Simulation summary

DFT (PBE) predicts that Ge3Si3N8 in C2 has an effective mass of electrons of 0.34 m₀.